crystal, space group, system, method, remark, result, lab value
titanium monosilicide, "Cmmm, #65", -, DFT-PBEsol, -, largest Si–ligand distance in the first coordination shell 2.799 Å, -
B2S2Te, "I4_1md, #109", -, mBJ, -, calculated band gap 2.39 eV, -
TlGaSeTe, P3m1, -, PET-OMat-S (machine-learned potential), doubtful: it includes the strain energy of another functional's geometry, formation energy from the elements -0.24 eV per atom, -
hexagonal gallium mononitride, -, -, DFT (LDA), -, "calculated direct gap Eg,dir 1.973 eV", band gap = 3.4 eV (hexagonal)
ScInAl2N4, I-4, -3% biaxial strain in the (001) plane, GW (G0W0 from PBE), -, "calculated direct gap Eg,dir 3.931 eV", -
K6NI3, Fm-3m, -, PBEsol+D3, -, formation energy from the elements -1.03 eV per atom, -
ordered In0.75Ga0.25P0.5As0.5, "Cm, #8", +1.6% biaxial strain in the (010) plane, MACE-MPA-0 (machine-learned potential), -, volume per atom 27.1 Å³/atom, -
CaMgNH, "I4_1md, #109", "+1.5% biaxial strain in the (100) plane, other dimensions held", r2SCAN0, -, calculated band gap 3.64 eV, -
ordered Sn0.5GeSi1.5N4, "C2/m, #12", +3.6% uniaxial strain along [100], PET-OMat-S (machine-learned potential), -, volume per atom 10.1 Å³/atom, -
L12-ordered Fe3Pd, -, "at 3 GPa, started as P4/mmm", MACE-MPA-0 (machine-learned potential), -, H − H(Pm-3m) -0.01 meV atom⁻¹, -
lithium monoarsenide, "P4/mmm, #123", -, PET-OMAD-S (machine-learned potential), -, elastic constant C44 11.63 GPa; νH 0.341; polycrystalline longitudinal elastic wave velocity vl 4.485 km/s; isotropic aggregate VS 2.203 km/s; Debye temperature (elastic) 294.2 K, -
ordered WS1.5Se0.5, -, "ultrathin sheet, +4% biaxial strain in its plane", PW91, -, reciprocal of the direction-averaged inverse hole effective mass 1.347 m0, -
ordered CdS0.5Se0.5, "P3m1, #156", "+1.5% uniaxial strain along [0001], other dimensions held", PET-OMAD-S (machine-learned potential), -, elastic strain energy 1.559 meV atom⁻¹; applied uniaxial stress (σ > 0 for tension) 1.264 GPa, -
B2 MgAg, Pm-3m, -, DFT-PBEsol, -, elastic constant C44 56.05 GPa; melting temperature 1088 K; νH 0.309; polycrystalline longitudinal elastic wave velocity vl 4.316 km/s; isotropic aggregate VS 2.269 km/s; Debye temperature (elastic) 290.0 K, "C44 = 48 GPa (B2, single crystal, 298 K), melting point = 820 °C"
HfMn6Sn6, "P6/mmm, #191", spins ferromagnetic, DFT-PBEsol, -, volume per atom 16.6 Å³/atom, -
NbZr2Mo3N6, "P3m1, #156", -, DFT-PBE, -, calculated band gap 0.00 eV, -